Calculated properties

(0001) surface of β-Si3N4 covered by 6.0 NH2 and 6.0 NH per nm², reaction Hf-N-H* + BCl3 → Hf-N-BCl2* + HCl (next cycle's ligand exchange; following N-H* + HfCl4 → N-HfCl3* + HCl and then N-HfCl3* + NH3 → N-HfCl2(NH2)* + HCl and then N-HfCl2(NH2)* + NH3 → N-HfCl(NH2)2* + HCl and then N-HfCl(NH2)2* + NH3 → N-Hf(NH2)3* + HCl; the grafted Hf is bonded to one N and two NH2 of the surface), 1.50 nm² supercell | rev-vdW-DF2//r2SCAN+rVV10 (remark: not checked against measurements) | pre-reaction adsorption energy, negative when bound: -2.23 eV | overall reaction energy, from separated reactants to separated products: -1.60 eV | reaction energy excluding product desorption (separated reactants to adsorbed products): -2.13 eV | desorption energy of the gaseous product: 0.53 eV
reaction Mo(N(CH3)2)3N* → Mo(N(CH3)2)2N* + N(CH3)2* on Mo/N-terminated β-Mo2N(001) | optB88-vdW//rev-vdW-DF2 (remark: the same calculation in rev-vdW-DF2 missed its lab check) | reaction barrier measured from the adsorbed reactant: 0.64 eV
monoclinic InGaZnO4 (P2/m, #10), Al_{Zn}–O_{i} complex, Ga and Zn ordered in rows, charge -1, C1 symmetry, local vibrational mode: the 2nd highest of 5 found about its light atoms | r²SCAN (remark: its lab check passed, but had no case like this; further local modes may be missing) | ¹⁶O → ¹⁸O isotope shift of the harmonic frequency for an O atom 1.78 Å from the defect Al atom: -34.4 1/cm
unimolecular decomposition of isolated Mg(OAc)⁺ to OAc and Mg⁺ | ωB97M-V//ωB97X-D3(BJ) (remark: not checked against measurements) | ΔE of dissociation at 0 K: 4.53 eV
Al (Fm-3m), In on Al's site at the 1/2⟨110⟩ edge dislocation, Burgers vector 1/2⟨110⟩, line along ⟨112⟩, glide plane (111), one defect per 9.8 Å of line | PBEsol | dNN(In) in the bulk: 2.91 Å | Lowdin charge of In, bulk: -0.09 e
free pair of neutral sodium and rhodium atoms, lowest-energy state found, zero impact parameter, as a function of c.m. collision energy | scalar-relativistic CCSD(T) (remark: not checked against measurements) | closest-approach distance at 1 eV: 1.889 Å | closest-approach distance at 3 eV: 1.720 Å | closest-approach distance at 10 eV: 1.451 Å | closest-approach distance at 30 eV: 1.213 Å | closest-approach distance at 100 eV: 0.954 Å | closest-approach distance at 300 eV: 0.713 Å
gas-phase reaction Cd(NEtMe)2 → Cd(NHMe)(NEtMe) + C2H4 | ωB97M-V//PBE0-D3(BJ) (remark: not checked against measurements) | reaction enthalpy change, ΔH_rxn (298 K): 82.7 kJ/mol | Gibbs free energy change of the reaction at 298 K and 1 bar: 33 kJ/mol | Gibbs free energy change of the reaction at 500 K and 1 bar: -2 kJ/mol | Gibbs free energy change of the reaction at 700 K and 1 bar: -36 kJ/mol
Ti(C2H4)CpCl2 adsorbed on Al-terminated γ-TiAl(110) | optB88-vdW//rev-vdW-DF2 (remark: the same calculation in rev-vdW-DF2 missed its lab check) | reaction energy to form it from solid titanium and gaseous CH4, HCl and H2: 3.01 eV
gaseous WCl3(NH2), name: amidotrichlorotungsten | ωB97X-D3(BJ) | center-to-ligand d_min(W–Cl): 2.266 Å | longest W(center)–Cl(ligand) distance: 2.274 Å | interatomic distance d(W-N): 1.912 Å | minimum bond angle θ(Cl–W–Cl): 107 deg | widest angle at tungsten between two W–Cl bonds: 116 deg | θ_min(Cl–W–N): 95 deg
second transition state in the aqueous oxidation of the Si-Si bond of Si(OH)3-SiH2OH (a cluster model of silicon) by HO2⁻, 3 further explicit waters, etchant at 1 mol/L, multistep oxidation; at this point: Si-O forms and Si-O breaks | ωB97M-V/SMD//B3LYP-D4 | Wiberg bond index (WBI) for the Si-Si bond to the departing group: 0.86 | IAO atomic charge at the Si centre: 1.47 e | IAO charge on the leaving Si: 0.75 e | WBI of the forming Si–O bond: 0.23
SrIn4 (I4/mmm), r2SCAN structure | LAK + Boltzmann transport with a constant mean free path (remark: not checked against measurements) | relative resistivity change in a transverse magnetic field (orbital effect, averaged over three axes, B times mean free path of 100 T nm): 5.4 % | relative resistivity change in a transverse magnetic field (orbital effect, averaged over three axes, B times mean free path of 1000 T nm): 90 % | longitudinal orbital magnetoresistance Δρ/ρ at Bℓ = 100 T nm, averaged over three axes: 3.2 % | longitudinal orbital magnetoresistance Δρ/ρ at Bℓ = 1000 T nm, averaged over three axes: 38 %
gaseous SnH(CF3), name: hydrido(trifluoromethyl)tin | PBE0-D3(BJ)//ωB97X-D3(BJ) (remark: not checked against measurements) | vertical IP: 9.36 eV | first adiabatic ionization energy: 8.83 eV | vertical first electron affinity: 1.66 eV | adiabatic EA: 1.75 eV | anion VDE: 1.82 eV
W(CH3NCH2)(N(CH3)2) on W(110) | r2SCAN+rVV10//rev-vdW-DF2 (remark: the same calculation in rev-vdW-DF2 missed its lab check) | reaction energy to form it from solid tungsten and gaseous CH4, NH3 and H2: 1.73 eV
third TS in the Si-Ge bond-breaking reaction between OH⁻(aq) and the SiGe model cluster SiH3-GeH3, 3 further explicit waters, etchant at 1 mol/L, associative path; at this point: H transfer | B3LYP-D4/C-PCM | Si–Ge(leaving group) distance: 4.143 Å | magnitude of the imaginary wavenumber: 1288 1/cm
the gas-phase dissociative electron attachment e⁻ + MoCl5(AsH3) → MoCl5⁻ + AsH3 | r2SCAN-D4//ωB97X-D3(BJ) (remark: not checked against measurements) | Eth (thermochemical, 0 K): -3.54 eV
wurtzite GaN (P63mc), Ni on Ga's site, charge -1, spin 1, about C1 symmetry, nucleus: N with 3 Ga at 1.90 to 1.92 Å and 1 Ni at 2.01 Å, 2.01 Å from the atom with the most spin, the lower in isotropic coupling's size of 2 such | HSE06 | ¹⁴N isotropic hyperfine coupling constant: 6.06 MHz | ¹⁴N dipolar HFCC A_dip (A∥ = A_iso + 2A_dip): 1.47 MHz | ¹⁴N nuclear quadrupole coupling constant: -1.00 MHz | η_EFG: 0.17 | Voronoi spin population of the atom: 0.056 electrons | net s-electron spin within the atom's projector augmented-wave sphere: 0.004 electrons
cubic Rh (Fm-3m, #225), [100] compression with full transverse and shear relaxation | r²SCAN | separation r(Rh–Rh) of the neighboring atoms pulled apart most under compression to 10% strain: 2.799 Å
cleavage of the Co(CO)3–H bond in gas-phase CoH(CO)3 | ωB97M-V//ωB97X-D3(BJ) (remark: not checked against measurements; unsure, as CCSD(T) disagrees; the double hybrid and the other functionals disagree) | bond strength (BDE, 0 K): 2.22 eV
zinc blende SiGe, C_{Si}–V_{Si} complex, spin-1/2 center in the ordered alloy, -1 charge state, symmetry close to Cs | r2SCAN on HSE06 geometries (remark: the ground state is unsure; may be spin-contaminated) | net unpaired spin on all carbon atoms combined: -0.02 electrons | net unpaired spin on all germanium atoms combined: 0.66 electrons | net unpaired spin on all silicon atoms combined: 0.36 electrons
3C-GaP, C_{Ga} center, μi = μi(pure element) for every species | rev-vdW-DF2 with HSE06 band edges (remark: not checked against measurements) | formation energy with the Fermi level at midgap: 4.44 eV | most stable charge state with the Fermi level at midgap: 0.00 e
SiO2/4H-SiC (polar faces, model 3), C atom (bonded to 4 Si at 1.80 to 1.88 Å; 2.6 Å from the defect's centre; 1.5 Å into the 4H-SiC from the interface at the Si face (0001) of 4H-SiC) at a C dangling bond (backed by three Si, a C adatom on the hollow site) (charge -1; 0.4 Å into the amorphous SiO2 from the interface at the Si face (0001) of 4H-SiC) in a stack | HSE06 ΔSCF (remark: atoms' shifts narrowly missed their lab check; one small model of the interface) | C 1s binding energy shift with respect to the average in the interior of defect-free 4H-SiC: -1.34 eV
polar orthorhombic (Pca21) HfO2 with Ce on 9.38% of the cation sites, zero pressure, one Hf29Ce3O64 SQS | r2SCAN+rVV10 | volume/cation: 33.87 Å3 | average polar distortion amplitude per anion, measured from the fluorite positions: 0.273 Å
the gas-phase dissociative ionization e⁻ + W(tBu)Cl5 → WCl5 + tBu⁺ + 2 e⁻ | PBE0-D3(BJ)//ωB97X-D3(BJ) (remark: not checked against measurements) | Eth (thermochemical, 0 K): 7.25 eV
RhCl(CO)2* + SiCl3* → Rh(CO)2* + SiCl4* on Si-terminated RhSi(011) (MnP-type, b < a < c) | RPBE//rev-vdW-DF2 (remark: the path may rise further; only an estimate, as no saddle converged) | ΔE‡ from the separately adsorbed reactants: 0.34 eV
indium zinc oxide (amorphous, 5 In per 1 Zn), In atom (neighbours O at 2.06, 2.10, 2.11 and 2.12 Å; H at 2.41 Å; nearest metal In at 3.48 Å; 2.41 Å from the defect) at an O vacancy holding two H (charge +1; as two H on metals; the missing O was bonded to 3 In; nearest metals In at 2.1 Å, In at 2.1 Å, In at 2.2 Å, Zn at 3.3 Å and Zn at 3.4 Å) | LAK on r2SCAN geometries (remark: a learned potential made the glass; the structure isn't a minimum in HSE06; the isotropic part lacks core polarization; this form is never the stable one in HSE06) | a_iso(¹¹⁵In): -102 MHz | smallest-magnitude principal value of the ¹¹⁵In hyperfine tensor: -95.0 MHz | second-strongest principal hyperfine coupling to the indium-115 nucleus: -105 MHz | principal value of A(¹¹⁵In) with the largest magnitude: -107 MHz
hydroxylated monoclinic HfO2(-111) with terminal OH, bridging OH and H2O densities of 2.3, 2.3 and 2.3 nm⁻² respectively, band of the Hf-O stretch of OH bonded to Hf (3 modes per cell), 1.3 nm² surface cell | rev-vdW-DF2 (remark: such values missed their lab check in r2SCAN+rVV10; less sure, as it couples to atoms that were held) | intensity-weighted centroid of the harmonic frequencies: 464 1/cm
free pair of neutral iron and nickel atoms, lowest potential curve found, separated-atom asymptote set to zero | scalar-relativistic PBE0 (remark: not checked against measurements) | pair potential V(r) at r = 2 Å: -0.936 eV
adsorbed cyclo[CH(SiI)CHCHCHCH] on the Si-terminated TaSi2(10-12) surface | RPBE//rev-vdW-DF2 (remark: the same calculation in rev-vdW-DF2 missed its lab check) | formation energy relative to HI(g), SiH4(g), CH4(g) and H2(g): 5.81 eV
La3Os (Pnma), r2SCAN structure, axes c < a < b | HSE06 + Boltzmann transport with a constant mean free path (remark: the same calculation in r2SCAN missed its lab check) | Hall carrier density at 295 K from the absolute value of the average Hall coefficient: 2.34 ×10²² cm⁻³ | μH/λ at 295 K (mean free path λ in nm): 0.785 cm²/(V s)
polar orthorhombic HfO2 (space group Pca2_1) with 6.25% of the cations replaced by La and 3.12% by Mo, stress-free cell, one SQS of composition Hf29La2MoO64, uniform +P to -P reversal, polar ↔ spacer layers | PBEsol (remark: not checked against measurements) | reaction energy of polarization switching, E_final − E_initial, without dopant rearrangement: 4.0 meV per formula unit | spontaneous polarization Ps (half the switched charge along c): 52.2 μC/cm2
In-Ga-Zn oxide (amorphous, 3:1:1 metal atomic ratio), In atom (bonded to 6 O; 3.09 Å from the defect) at interstitial H (charge -1; as a hydroxyl; nearest metals Zn at 2.3 Å, Zn at 2.5 Å, In at 2.5 Å, In at 2.8 Å and Ga at 3.0 Å) | r²SCAN (remark: such values missed their lab check, which had only other elements; a learned potential made the glass; metals trap two of the electrons, and in HSE06 such forms are almost never as stable as charge +1; includes a lasting rearrangement of the glass) | C_Q(¹¹⁵In): -185 MHz | quadrupolar asymmetry: 0.82
tetragonal MgGa (I4_1/a, #88), after r2SCAN structural relaxation | LAK + Boltzmann transport with a constant relaxation time (remark: the same calculation in r2SCAN missed its lab check on Hall coefficients for a constant mean free path) | ordinary low-field Hall coefficient RH for B ∥ a at 295 K (negative for electrons): -0.014 ×10⁻¹⁰ m³/C | low-field ordinary RH (295 K, H ∥ c): 1.77 ×10⁻¹⁰ m³/C | direction-averaged ordinary low-field Hall coefficient RH at 295 K (negative for electrons): 0.581 ×10⁻¹⁰ m³/C